First-principles data

We ran binary-encounter-Bethe (BEB) theory on G0W0 levels//ωB97X-D3(BJ) on gaseous Hf(NMe2)(OH)3 (name: (dimethylamido)trihydroxohafnium) (remark: not checked against measurements) and found that its kiz (Maxwellian, Te = 2 eV) is 5.7e-16 m³/s, its kiz (Maxwellian, Te = 3 eV) is 4.2e-15 m³/s, its kiz (Maxwellian, Te = 5 eV) is 2.6e-14 m³/s and its kiz (Maxwellian, Te = 10 eV) is 1.3e-13 m³/s.
We ran DFT-r2SCAN on an O atom (bonded to 3 Ga; 3.66 Å from the defect) at an O vacancy (charge 0; the missing O was bonded to 3 Ga; nearest metals Ga at 1.4 Å, Ga at 1.6 Å, Ga at 2.8 Å, Ga at 3.2 Å and Ga at 3.4 Å) in amorphous indium gallium oxide with an atomic In:Ga ratio of 1:5 (remark: such values missed their lab check; a learned potential made the glass) and found that its ¹⁷O quadrupole coupling constant (C_Q) is 5.90 MHz and its EFG asymmetry parameter η is 0.29.
We ran DFT-HSE06 on interstitial O near the interface of SiO2 on the polar faces of 4H-SiC (4.9 Å into the 4H-SiC from interface 2, the C face, (000-1), of 4H-SiC against SiO2, bonded to 1 C + 2 Si at charge +2, bonded to 3 Si at charge -2) (remark: one site in one model; this method missed its lab check) and found that its effective correlation energy U (negative for negative-U behavior), charge state +1 is 0.41 eV, its effective correlation energy U (negative for negative-U behavior), charge state 0 is 3.28 eV and its effective correlation energy U (negative for negative-U behavior), charge state -1 is -1.25 eV.
We ran DD-PBE0 on HSE06 geometries on a Mg-on-Al substitution (Mg_{Al}) in theta-Al2O3 in C2/m, monoclinic (charge 0, spin 1/2, on the Al site with 6 O at a mean 1.93 Å, about C1 symmetry, nucleus: Mg with 6 O at 1.96 to 2.12 Å, part of the defect, 2.12 Å from the atom with the most spin) (remark: HSE06, which gave the structure, may spread the hole too far; the isotropic part lacks core polarization) and found that its ²⁵Mg Fermi contact term a_iso is 1.78 MHz and its b(²⁵Mg) = (A∥ − a)/2 is -0.28 MHz.
We ran r2SCAN on HSE06 geometries on the Al–Zr complex (Al_{Si}–Zr_{Si}) in low quartz (SiO2) (charge 0, spin 1/2, about C1 symmetry, nucleus: O with 1 Al at 1.80 Å and 1 Zr at 2.03 Å, with the most spin) (remark: HSE06, which gave the structure, may spread the hole too far) and found that its ¹⁷O quadrupole coupling constant is -11.1 MHz and its local spin population from Voronoi analysis is 0.635 electrons.
When an O atom (bonded to 3 Ga; 3.66 Å from the defect) at an O vacancy holding two H (charge +2; as one H on metal and a hydroxyl; the missing O was bonded to 2 Ga and 2 Zn; nearest metals Ga at 1.9 Å, Zn at 1.9 Å, Ga at 2.4 Å, Zn at 2.5 Å and Zn at 3.3 Å) in amorphous gallium zinc oxide with an atomic Ga:Zn ratio of 2:1 is calculated with DFT-r2SCAN (remark: such values missed their lab check; a learned potential made the glass), the ¹⁷O quadrupole coupling constant (C_Q) is 5.08 MHz and the EFG asymmetry parameter η is 0.77.
We ran optB86b-vdW on r2SCAN geometries on Bi diffusion by exchange with a vacancy in niobium nitride NbN in P-6m2, hexagonal (substitutional on the Nb site, paired with a Nb vacancy, chemical potentials limited by the elemental phases or spontaneous vacancy formation, competing compounds neglected) (remark: the same calculation in r2SCAN missed its lab check; diffusion in real samples may be far faster) and found that its activation energy of diffusion with equilibrium vacancies, Nb-rich is 6.21 eV and its activation energy of diffusion with equilibrium vacancies, N-rich is 3.54 eV.
When the first intermediate in the aqueous cleavage of the Si-O bond of Si(OSiH3)2(CH3)-OSiH3 (a cluster model of a low-k organosilicate) by HF with H3O⁺ (3 further explicit waters, etchant at 1 mol/L, its parts already together, associative path; at this point: adduct) is calculated with B3LYP-D4/C-PCM, the Si–O distance to the leaving group is 1.802 angstrom, the length of the new Si-F bond is 1.875 angstrom and the angle subtended at the central atom by the added group and the leaving group is 176 degrees.
When ion-pair production in the gas phase (e + Mn(NH2)(CO)3 → Mn(CO)3⁺ + NH2⁻ + e) is calculated with B2GP-PLYP-D3(BJ)//ωB97X-D3(BJ) (remark: not checked against measurements), the thermodynamic threshold (T = 0 K) is 10.10 eV.
We ran LAK on r2SCAN geometries on an O atom (bonded to 2 Ga and 1 Zn; 3.01 Å from the defect) at an O vacancy holding two H (charge 0; as two H on metals; the missing O was bonded to 2 Ga and 1 Zn; nearest metals Ga at 1.8 Å, Ga at 2.1 Å, Zn at 2.1 Å, Ga at 3.5 Å and Zn at 3.7 Å) in amorphous gallium zinc oxide with an atomic Ga:Zn ratio of 1:1 (remark: such values missed their lab check; a learned potential made the glass) and found that its ¹⁷O quadrupole coupling constant (C_Q) is 6.11 MHz.
When a free-standing (010) film of 6 cation layers cut from non-polar orthorhombic (Pbcn) HfO2 (indexed on a 4.9 × 5.7 × 5.2 Å cell, with 1 H2O taken up on each face per 25 Å² cell) is calculated with r2SCAN+rVV10 (remark: not checked against measurements; it may have no barrier to the lower form; sensitive to the arrangement of H; only metastable; the k-mesh can miss a band edge), the mean electron affinity χ of the two faces, referenced to the bulk conduction band minimum is 1.88 eV.
When a Zr-on-vanadium substitution (Zr_{V}) in vanadium nitride VN in P-6m2, hexagonal is calculated with optB86b-vdW on r2SCAN geometries (remark: not checked against measurements), the dissolution energy of Zr with elemental bulk Zr and V as reference states is 1.21 eV.
When the B–Sc complex (B_{Si}–Sc_{Si}) in 4H-SiC in P6_3mc, hexagonal (charge-state-specific ground-state geometry) is calculated with DFT-r2SCAN (remark: the pair may not be bound; not checked against measurements), the (−/2−) defect level above the top of the valence band is 1.18 eV, the d(ET − EV)/dp, -1/-2 level is 8 meV/GPa and the shift per unit pressure of the (-1/-2) trap depth measured from the conduction band edge, EC − ET is -6 meV/GPa.
We ran HSE06 ΔSCF on HSE06+D3(BJ) geometries on an O atom (bonded to 3 Hf at 2.00 to 2.20 Å; 1.1 Å from the defect's centre; 3.4 Å into the amorphous HfO2 from the interface) at an O vacancy (charge +2; 4.2 Å into the amorphous HfO2 from the interface) in a stack of amorphous HfO2 on monolayer WSe2 (remark: atoms' shifts narrowly missed their lab check; one small model of the interface; atoms move off their sites) and found that its ΔBE(O 1s) vs. the interior mean of defect-free amorphous HfO2 is 0.27 eV.
We ran r2SCAN + harmonic transition-state theory on H_{i} diffusion in niobium nitride Nb4N3 in I4/mmm, tetragonal (tunneling neglected, direction not specified) (remark: not checked against measurements; a lower path may have been missed) and found that its DD/DH at 100 °C is 2.44, its DD/DH at 400 °C is 1.25 and its DD/DH at 800 °C is 0.92.
When In on Si's site next to Se on Si's site in diamond cubic Si in Fd-3m (charge 0, spin 1/2, about C3v symmetry, nucleus: Si with 4 Si at 2.36 Å, 3.71 Å from the atom with the most spin, mean of 6 alike) is calculated with r2SCAN on HSE06 geometries (remark: probably depends on the cell's size), the local spin population from Voronoi analysis is 0.014 electrons.
We ran HSE06+D3(BJ)//r2SCAN+rVV10 on Pt/1T-HfSe2 monolayer (single adatom) (remark: the same calculation in r2SCAN+rVV10 missed its lab check on metal adatoms) and found that its adatom adsorption energy, E_ads = E(slab+atom) − E(slab) − E(atom) is -4.598 eV.
We ran DFT-PBEsol on ferroelectric orthorhombic ZrO2 (space group Pca21) with 1.56% of the anion sites occupied by S (variable-cell relaxation to zero stress, Zr32O63S supercell) (remark: not checked against measurements) and found that its direction-averaged optical permittivity is 5.65.
We ran r2SCAN on r2SCAN+rVV10 geometries on intact adsorbed As(NMe2)3 on bare Cu(111) slab (θ = 1.14 nm⁻²) and found that its work function with the adsorbate present is 3.12 eV.
When an As-on-O substitution (As_{O}) in wurtzite ZnO in P6_3mc, hexagonal (total magnetization (μB): 0 for q = +5, 1 for q = +4, metastable minimum for q = +5) is calculated with DD-r2SCAN (remark: it has rearranged away from the named sites; one charge is never the lowest (negative U); the same atoms are lower as another defect; an unsure charge correction; one vibration describes it poorly; from an extrapolated curve; such values missed their lab check), the Huang–Rhys S of the final charge state +4 after a vertical transition at the geometry of charge state +5 is 110.
When an O atom (bonded to 2 Ga and 1 Zn; 2.65 Å from the defect) at interstitial H (charge +1; as a hydroxyl; nearest metals Ga at 2.5 Å, Ga at 2.5 Å, Ga at 2.8 Å, Zn at 3.1 Å and Zn at 3.3 Å) in amorphous gallium zinc oxide with an atomic Ga:Zn ratio of 5:1 is calculated with LAK on r2SCAN geometries (remark: such values missed their lab check; a learned potential made the glass), the ¹⁷O quadrupole coupling constant (C_Q) is 3.82 MHz.
When a neutral Sn atom on In's site in clean InSb (110) (cell cross-section 1.80 nm² parallel to the surface) is calculated with HSE06-D3(BJ)//r2SCAN+rVV10 (remark: r2SCAN+rVV10 missed its lab check), the ΔE_seg from layer 6 to the surface layer, negative when the atom prefers the surface layer is -0.64 eV, the segregation energy from the sixth atomic layer to the second atomic layer, negative if favourable is -0.15 eV, the 6th-to-3rd-layer segregation energy, negative when segregation is favoured is -0.09 eV and the ΔE_seg (L6 → L4), <0 favourable is -0.01 eV.
When an O atom (neighbours Ga at 1.86 Å (which has 4 O), Zn at 1.93 Å (4 O), Zn at 1.95 Å (4 O)) in amorphous gallium zinc oxide with an atomic Ga:Zn ratio of 1:2 (melt-quench model no. 4, without defects) is calculated with HSE06 ΔSCF on r2SCAN geometries (remark: not checked against measurements; a learned potential made the glass), the O 1s binding energy relative to the average for oxygen in the defect-free film is -0.16 eV.
We ran r2SCAN ΔSCF on r2SCAN+rVV10 geometries on a surface Si atom (bonded to Si and 4 Ti, and to Sn of the adsorbate; level with the adsorbate-free surface's top heavy atom; one of 2 alike) beside reacted SnCl4 (split into Cl2Sn (on Si and Ti) and 2 × Cl (on Ti)) on clean C54 TiSi2(001) surface (θ = 0.64 nm⁻²) (remark: its lab check passed, but had no case like this; the thin slab distorts; the surface is metastable, as it has a lower form; other products may be lower) and found that its BE(Si 2p3/2) relative to the Fermi edge with single-line experimental calibration is 99.20 eV, its Si 2p3/2 relative binding energy (substrate line set to zero) is 0.23 eV, its Si 2p3/2 initial-state shift vs. the substrate line is 0.35 eV and its Si 2p3/2 final-state shift vs. the substrate line is -0.12 eV.